Calculated properties

YCuSTe(010) surface (space group P2₁/c, No. 14), 11.0 Å thick film / PBEsol / CBM depth below vacuum: 4.8 eV
Sn3GeS4Se4, sheet / HSE06 / CBM depth below vacuum: 5.3 eV